Lu2Si2O7(010) surface in P21/c (10.6 Å thick film) was studied in HSE06, where its surface energy equals 1.08 J/m².